Calculated properties

half-Heusler HfPtGe [F-43m] was studied in GW (G₀W₀@PBE), where its calculated E_gap equals 1.42 eV.

Within GGA-PBEsol, Pt10SrBa [P6/mmm] is found to have a calculated E_gap of 0.00 eV.